BaTaO3 (space group Pm-3m) (-2% biaxial strain in the (111) plane) was studied in r2SCAN meta-GGA, where its length of lattice vector a equals 4.068 Å, its mass per unit volume equals 9.043 g/cm3, its mean distance to the closest neighbouring atom equals 2.195 Å, its minimum distance from Ta to its nearest neighbors equals 2.034 Å, its longest Ta bond length in the first coordination shell equals 2.034 Å and its lattice strain Δd/d$_0$ of the (111) planes equals 1.936 %.

Ta$_3$N$_5$ (space group No. 63) (under biaxial strain of -1.6% in the (001) plane) was studied in DFT (PBE), where its average electron effective mass equals 0.38 m_0.

AsI$_3$ (space group No. 148) (ε_[1$\bar{1}$00] = +1.6%, uniaxial) was studied in rev-vdW-DF2, where its E$_{strained}$ − E$_{unstrained}$ equals 0.815 meV atom⁻¹ and its applied uniaxial stress (σ > 0 for tension) equals 0.462 GPa.

Within PBE+U, rutile TiO2 (space group P42/mnm) is found to have a harmonic mean of the directional hole effective masses of 2.027 m_0. When TiO2 (anatase, I41/amd) is measured, the hole mass is 0.8 m_e (298 K).

HfZrTi2O8 (space group Pm) (+2% biaxial strain in the (001) plane) was studied in DFT (PBE), where its length of lattice vector a equals 4.841 Å, its lattice parameter b equals 3.192 Å, its lattice parameter c equals 9.293 Å, its mass per unit volume equals 5.705 g/cm3, its mean distance to the closest neighbouring atom equals 2.002 Å and its minimum distance from O to its nearest neighbors equals 1.909 Å.

Within DFT (PBEsol), TiW (space group No. 221) (under biaxial strain of -0.5% in the (001) plane) is found to have an atomic volume of 15.4 Å^3/atom.

Within DFT (PBE), Ca$_2$CdGe (space group No. 69) (ε_[001] = +2%, uniaxial) is found to have a length of lattice vector a of 7.895 Å, a lattice parameter b of 10.17 Å, a lattice parameter c of 10.40 Å, a mass per unit volume of 4.220 g/cm3, a mean distance to the closest neighbouring atom of 3.191 Å and a longest Ge bond length in the first coordination shell of 3.327 Å.

Within PET-OMat-S (machine-learned potential), CdMnTe$_2$ (space group No. 156) (remark: not the ground state) is found to have a ΔE$_f$ of -0.28 eV atom⁻¹.

LuNbO$_4$ (space group No. 13) was studied in DFT (PBE), where its Lu-site bond length averaged over the 8 nearest neighbours equals 2.325 Å.

Within PET-OMat-S (machine-learned potential), ZrMoN$_2$ (space group No. 174) (remark: without LO-TO splitting) is found to have a highest Γ-point phonon frequency of 647 cm^-1.

cubic SrTiO$_3$ (space group No. 221) was studied in TASK, where its computed energy gap equals 2.70 eV. Experiment gives SrTiO3 (Pm-3m) a band gap of 3.2 eV (bulk).

Within rSCAN, Mn$_3$Ag$_2$Cu$_5$ (space group No. 123) is found to have a magnetization M of 1.17 μ_B/atom.

Within MACE-MPA-0 (machine-learned potential), rutile-type IrO$_2$ is found to have an E − E(Pa$\bar{3}$) of -82.02 meV atom⁻¹.

Mo4S4SeTe3 (space group Pm) was studied in r2SCAN+D3(BJ), where its length of lattice vector a equals 5.693 Å, its lattice parameter b equals 3.314 Å, its lattice parameter c equals 13.64 Å, its mass per unit volume equals 6.283 g/cm3, its mean distance to the closest neighbouring atom equals 2.484 Å and its β angle of the conventional unit cell equals 91.32 deg.

ZnSnN$_2$ (space group No. 29) was studied in r2SCAN meta-GGA, where its energy per atom referenced to the Pna21 atomic arrangement equals 79.24 meV atom⁻¹.

Within SevenNet-l3i5 (machine-learned potential), Hf$_2$Ag (space group No. 65) is found to have a compression modulus of 103 GPa.